First-principles data

Formula; Symmetry; System; Functional; Remark; Result
MgCd3SSe3; R3m; -; r2SCAN; without LO-TO splitting; ω_max(Γ) 307 1/cm
Mo3As; Pm-3n; -; WC; doubtful; DOS within ~0.2 eV of E_F 0.673 states/eV per atom
ordered Sn0.25Ge0.125Si0.625; P3m1, trigonal; -; PET-OMat-S (machine-learned potential); -; atomic volume 24 Å3/atom
NiCoLaB2; I-4m2, tetragonal; -; WC; -; formation energy -0.5 eV/atom
Ca2AuGa3; Cm; -; PBEsol; -; bulk modulus K 64 GPa
BeZnS2; P-4m2; at 6 GPa; SCAN; -; atomic volume 16 Å3/atom
Ti3Cu4; I4/mmm; +2% biaxial strain in the (001) plane, other dimensions held; r2SCAN; -; calculated band gap 0.0 eV
Al4WTi3; C2/m, monoclinic; -; EAM (force field); -; bulk modulus K 96 GPa